compound	symmetry	system	method	remark	result
Cd4SSeTe2	P-4m2	neutral H interstitial, 32-atom cell, from the pure elements	MACE-MPA-0 (machine-learned potential)	-	defect formation energy 0.72 eV
CGaMnMo	P-3m1, trigonal	-	r²SCAN+rVV10	doubtful: it includes the strain energy of another functional's geometry	energy of formation -0.20 eV/atom
AgCl3Cs	I4/mmm, tetragonal	neutral point defect Ag_{Cl} (5-fold site), 40-atom simulation cell	DFT (PBEsol)	-	density of states within about 0.4 eV of the Fermi level 0.235 states/eV per atom
BaLu4O9Sr2	R32, rhombohedral	-	DFT (r2SCAN)	-	hole mass (harmonic mean over directions) 1.051 m_e; energy of mixing from Ba3Lu4O9 and Sr3Lu4O9 in the R32 structure -5.341 meV/atom
GeSiTi	P2/c, monoclinic	-	PET-MAD-S 1.6 (machine-learned potential)	-	energy of formation -0.45 eV/atom
CaCs2S4Zn2	C2/m, monoclinic	-	WC	-	energy of formation -1.30 eV/atom
Al2Au4Sr3	C2/m, monoclinic	-	DFT (r2SCAN)	-	volume 25.0 Å³/atom
Ga3InN2Sb2(010) surface	Cm, monoclinic	9.5 Å thick	DFT (r2SCAN)	-	mean distance to the nearest neighbour 2.138 Å; distance between the film's outermost nuclei 8.880 Å; shortest distance between two atoms 1.856 Å
Au3Cu3PdSn5	Cm, monoclinic	neutral point defect V_{Cu} (next to 1 Au, 1 Cu, 1 Pd and 5 Sn), 36-atom simulation cell	DFT (LDA)	-	density of states within about 0.4 eV of the Fermi level 0.393 states/eV per atom
Co2Ti5	P-1, triclinic	point defect Ta_{Ti} (12-fold site), 1 out of 20	DFT (r2SCAN)	-	substitution energy 0.48 eV
As2LaMg2	P-3m1, trigonal	-	DFT (r2SCAN)	-	volume 24.1 Å³/atom
Pd3Ti5V	Fmm2, orthorhombic	-	DFT (r2SCAN)	-	energy of formation -0.39 eV/atom
ordered Ba0.5Ca0.5Pb2	Pnma, orthorhombic	-	HISS	-	volume 33.9 Å³/atom
ordered In0.4Al0.6As(010) surface	Cm, monoclinic	4.1 Å thick	DFT (r2SCAN)	-	calculated band gap 2.13 eV
GePt9Ti2	P4/mmm, tetragonal	-	MGGAC	doubtful: the average over energy may be far from the value at the Fermi level itself, and can even change the other way	density of states within about 0.4 eV of the Fermi level 0.456 states/eV per atom
ScBiSb2Te6	Cm	neutral Sb vacancy (site 1 of 2), 30-atom cell, from the pure elements	rev-vdW-DF2	doubtful: it includes the strain energy of another functional's geometry	defect formation energy 1.92 eV